low quartz (silicon(IV) oxide), interstitial B (B$_\text{i}$), charge +1, C1 symmetry, local vibrational mode: the 2nd highest of 3
functional: RPBE at r²SCAN's lattice
remark: its lab check passed, but had no case like this; the structure may be metastable in r2SCAN
harmonic wavenumber: 1292 cm-1

hydroxylated monoclinic HfO$_{2}$(-111) with terminal and bridging OH densities of 2.3 and 2.3 nm⁻² respectively, band of the bend of OH bonded to two Hf (the 3rd highest in wavenumber of 5 such; one mode per cell) at the reacting site after the step O-H* + HfBr4 → O-HfBr3* + HBr, 1.3 nm² supercell
functional: DFT (PBEsol)
remark: such values missed their lab check in r2SCAN+rVV10; the product may have lower forms
harmonic wavenumber: 738 cm-1

clean (2 × 1) Si(001) surface, band of the rock of SiH3 bonded to Si (the lower in wavenumber of 2 such; one mode per cell) at the reacting site after the step Si2H6(g) → Si2H5* + H* (at the two atoms of one dimer (bare Si and bare C)), 2.4 nm² supercell
functional: rev-vdW-DF2
remark: the product may have lower forms
harmonic wavenumber: 460 cm-1

β-Si$_{3}$N$_{4}$(0001) with NH$_{2}$ and NH coverages of 6.0 and 6.0 nm⁻², band of the C-H stretch of CH3 bonded to N (the lower in wavenumber of 2 such; 2 modes per cell) at the reacting site after the step N-H* + SiMe2(NMe2)2 → N-SiMe2(NMe2)* + HNMe2, 1.5 nm² supercell
functional: rev-vdW-DF2
remark: such values missed their lab check in r2SCAN+rVV10; the product may have lower forms
harmonic wavenumber (intensity-weighted mean): 2842 cm-1